{"compound": "Zn2AsBr", "space_group": "R3m, No. 160", "method": "PET-OMat-S (machine-learned potential)", "remark": "doubtful: it relaxed to a cell whose proportions differ from the given one's by over 8%", "formation energy [eV per atom]": -0.42}
{"compound": "RuNi2Ge6", "space_group": "P-3m1, No. 164", "method": "DFT (LDA)", "remark": "doubtful", "near-Fermi-level density of states (DOS, window half-width ≈ 0.2 eV) [states/eV per atom]": 0.420}